Computed values

Ba3In5 [P63/mmc, no. 194], Zn dopant on an In site (3-fold site), 1 in 20 | HSE06 | ΔE_sub 0.61 eV
CuGa5O8 [F-43m, no. 216], neutral Ga vacancy (6-fold site), 28-atom cell, from the pure elements | r2SCAN | E_f 4.04 eV
In3Ti5 [Cmmm, no. 65], neutral In vacancy (next to 2 In and 10 Ti), 32-atom cell, In-rich | HSE06 (remark: doubtful: it includes the strain energy of another functional's geometry) | E_f 3.19 eV
MoS2TaTe2 [Pm, no. 6], neutral native Mo interstitial, 24-atom cell | OFR2 (remark: doubtful: the cells may differ in a second way, such as a distortion that only some of them made, so their differences needn't come from the stated change) | D(E) averaged from about 0.4 eV below to about 0.4 eV above E_F 0.405 states/eV per atom
SeSnTeZn [P63mc, no. 186], ultrathin sheet, 2 layers | r2SCAN (remark: doubtful) | VBM depth below vacuum 6.18 eV
BaRh2Sb [R-3m, no. 166], (11-20) surface, 9.0 Å film | r2SCAN | surface energy 0.99 J/m^2
CoNi2Ta [I-4m2, no. 119], (100) surface, 3.6 Å film | PBEsol | surface energy 3.01 J/m^2
Nb2Ni3Rh3 [Pmmm, no. 47], neutral Rh-on-Ni antisite (next to 4 Nb, 4 Ni and 4 Rh), 32-atom cell | r2SCAN | D(E) averaged from about 0.4 eV below to about 0.4 eV above E_F 0.620 states/eV per atom
Al5Co2Ni2Pt [P4/mmm, no. 123], (101) surface, 11.1 Å film | PBEsol | D(E) averaged from about 0.2 eV below to about 0.2 eV above E_F 0.588 states/eV per atom | spin polarisation near the Fermi level -7.60 % | largest atomic spin magnetic moment 1.043 μ_B
Lu2O3 [R-3c, no. 167], (0001) surface, 9.8 Å film | HSE03 | computed smallest direct gap 3.159 eV; vs lab value: bulk Lu2O3 (Ia-3): band gap 5.5 eV
F6PdRb [R-3m, no. 166], (11-20) surface, 11.6 Å film | HSE03 | vacuum work function 9.94 eV
BaNi3Zn2 [P6/mmm, no. 191], Ga dopant on a Zn site, 8.33% Ga | r²SCAN+rVV10 | D(E) averaged from about 0.4 eV below to about 0.4 eV above E_F 0.465 states/eV per atom
infinite-layer CuO2Sr, Ir dopant on a Sr site, 1 in 8 | r2SCAN | D(E) averaged from about 0.4 eV below to about 0.4 eV above E_F 0.158 states/eV per atom
Ge2La2OY2 [I4/mmm, no. 139], (100) surface, 6.8 Å film | r²SCAN+D3(BJ)-ATM | D(E) averaged from about 0.2 eV below to about 0.2 eV above E_F 0.891 states/eV per atom
CoGeW [Pnma, no. 62] | HSE06 | computed energy band gap 0.00 eV
Au2Zn4Zr3 [C2/m, no. 12] | PET-OMat-S (machine-learned potential) | arithmetic mean of the Voigt and Reuss shear moduli 52.50 GPa | E_VRH 135.8 GPa | ν_VRH 0.293 | longitudinal wave velocity of the polycrystalline aggregate 4.301 km s⁻¹ | polycrystalline transverse sound velocity 2.326 km s⁻¹ | Debye temperature (elastic) 296.7 K